Simulation summary

| Formula | Symmetry | System | Method | Result |
|---|---|---|---|---|
| Pd2In3 | P-3m1 | Pd 3d5/2 core level | HSE06 | binding energy relative to the Fermi level 334.43 eV |
| TaW | Fd-3m | W 4f core level, reference: tungsten, in space group 229 | r²SCAN | binding energy relative to the Fermi level 30.62 eV; chemical shift of the core level -0.78 eV; initial-state component of the XPS chemical shift -0.72 eV; final-state screening contribution to the chemical shift -0.06 eV |
| Pd2B | Pnnm | Pd 3d core level, reference: palladium, in space group 225 | r²SCAN | binding energy relative to the Fermi level 336.81 eV; chemical shift of the core level 1.73 eV; initial-state component of the XPS chemical shift 1.05 eV; final-state screening contribution to the chemical shift 0.68 eV |
| tetragonal C2Y | I4/mmm | C 1s core level, reference: graphite, in space group 194 | r²SCAN | binding energy relative to the Fermi level 282.92 eV; chemical shift of the core level -1.48 eV; initial-state component of the XPS chemical shift -0.40 eV; final-state screening contribution to the chemical shift -1.08 eV |
| BaIr2B2 | I4/mmm | B 1s core level, reference: ZrB2, in space group 191 | r²SCAN | binding energy relative to the Fermi level 188.06 eV; chemical shift of the core level 0.16 eV; initial-state component of the XPS chemical shift 0.54 eV; final-state screening contribution to the chemical shift -0.38 eV |
| In3S4 | Fd-3m | S 2p3/2 core level | HSE06 | binding energy relative to the Fermi level 162.00 eV |
| Cu2SnTe3 | Imm2 | Te 3d core level, reference: NiTe2, in space group 164 | r²SCAN | binding energy relative to the Fermi level 573.05 eV; chemical shift of the core level 0.43 eV; initial-state component of the XPS chemical shift -0.09 eV; final-state screening contribution to the chemical shift 0.52 eV |
| La2Ni3Si2 | P21/c | Ni 2p core level, reference: NiAl, in space group 221 | r²SCAN | binding energy relative to the Fermi level 852.67 eV; chemical shift of the core level -0.13 eV; initial-state component of the XPS chemical shift -0.07 eV; final-state screening contribution to the chemical shift -0.06 eV |
| Ti4O3N | Pm-3m | N 1s core level, reference: TiN, in space group 225 | r²SCAN | binding energy relative to the Fermi level 397.48 eV; chemical shift of the core level 0.31 eV; initial-state component of the XPS chemical shift 0.30 eV; final-state screening contribution to the chemical shift 0.01 eV |
| FeB-type HfSi | - | Hf 4f core level, reference: hafnium, in space group 194 | r²SCAN | binding energy relative to the Fermi level 14.33 eV; chemical shift of the core level 0.13 eV; initial-state component of the XPS chemical shift -0.07 eV; final-state screening contribution to the chemical shift 0.20 eV |
| L11 CuPt | - | Pt 4f core level, reference: platinum, in space group 225 | r²SCAN | binding energy relative to the Fermi level 71.30 eV; chemical shift of the core level 0.23 eV; initial-state component of the XPS chemical shift -0.08 eV; final-state screening contribution to the chemical shift 0.30 eV |
| MoO2V | Pc | Mo 3d core level, reference: molybdenum, in space group 229 | r²SCAN | binding energy relative to the Fermi level 227.47 eV; chemical shift of the core level -0.43 eV; initial-state component of the XPS chemical shift -0.48 eV; final-state screening contribution to the chemical shift 0.05 eV |